Simulation summary

Crystal & Case & Functional & ⁷Li isotropic hyperfine coupling constant [MHz] & Lithium-7 axial hyperfine parameter (A∥ − a$_{iso}$)/2 [MHz] & ⁷Li quadrupolar coupling constant C$_Q$ [MHz] & ∫(ρ↑ − ρ↓) dV over the atom's Voronoi cell [electrons] \\
\hline
beta-gallium sesquioxide & Al$_{Ga}$-Li$_{Ga}$ complex, charge -1, spin 1/2, on the Ga site with 4 O at a mean 1.84 Å and the Ga site with 6 O at a mean 2.00 Å, about C1 symmetry, nucleus: Li with 4 O at 1.83 to 2.05 Å, part of the defect, 2.05 Å from the atom with the most spin & r²SCAN on HSE06 geometries & -3.49 & 2.46 & -0.16 & -0.004 \\